{"formula": "monoclinic Na3In2CoO6", "sg": "C2/m, monoclinic", "case": "(010) surface, thickness t = 9.4 Å", "xc": "DFT-HSE06", "CBM depth below vacuum [eV]": 2.79}
{"formula": "orthorhombic CoNiSi4", "sg": "Pmmn, orthorhombic", "xc": "LAK", "density of electronic states g(E) within roughly 0.4 eV on either side of the Fermi level [states/eV per atom]": 0.177}
{"formula": "NaAu2", "sg": "P63/mmc", "xc": "PBE+D3", "remark": "doubtful: it includes the strain energy of another functional's geometry", "enthalpy of formation [eV/atom]": -0.21}
{"formula": "tetragonal RuNiGaAl", "sg": "P4mm, tetragonal", "case": "(110) surface, thickness t = 8.4 Å", "xc": "DFT-PBE", "remark": "doubtful: it includes the strain energy of another functional's geometry", "surface formation energy [J/m^2]": 1.59}
{"formula": "monoclinic Hf4ZrSe10", "sg": "C2/m, monoclinic", "case": "sheet, N = 2 layers", "xc": "PBE+D3(BJ)", "cleaving energy [J/m^2]": 0.46}
{"formula": "orthorhombic CaMgSi", "sg": "Pnma, orthorhombic", "case": "(001) surface, thickness t = 16.5 Å", "xc": "DFT-HSE06", "remark": "doubtful: the step to a band edge, which was taken from another method's bands, may not hold here", "CBM depth below vacuum [eV]": 2.27}
{"formula": "monoclinic Sc5InN6", "sg": "C2/m, monoclinic", "case": "neutral vacant N site (Va(N)) (next to 6 Sc), simulation box of 36 atoms", "xc": "DFT-PBEsol", "average outward displacement of the defect's nearest neighbors [Å]": 0.088, "displacement d_max of the most displaced host atom [Å]": 0.108}
{"formula": "Mo3WS8", "case": "sheet", "xc": "DFT-PBE", "remark": "doubtful: it includes the strain energy of another functional's geometry", "enthalpy of formation [eV/atom]": -0.88}